Calculated properties

formula & space group & system & functional & remark & result \\
\hline
CaNiSi$_{3}$ & I4mm, #107 & - & r²SCAN & - & V/N 16 Å3/atom \\
LaLuPt2 & Amm2 & - & HISS & without LO-TO splitting & highest optical phonon frequency at Γ 136 cm^-1 \\
Sc3As2S & Immm & -2% biaxial strain in the (100) plane & HSE06 & - & total energy per atom referenced to zero strain 10.18 meV per atom; mean in-plane stress (negative in compression) -4.357 GPa \\
Sc$_{2}$Si$_{3}$ & Fdd2, #43 & - & PBEsol & - & formation energy per atom -0.7 eV/atom \\
BaLuO$_{6}$I & P312, #149 & - & HSE06 & - & calculated energy band gap 4.1 eV \\
FeRh2Sb & I4/mmm & - & HSE06 & - & V/N 15 Å3/atom \\
V3Nb & P4/mmm & - & PBEsol & - & calculated energy band gap 0.0 eV \\
NiAs-type IrSn & P63/mmc & at 1.5 GPa & r²SCAN & - & volume change -0.863 % \\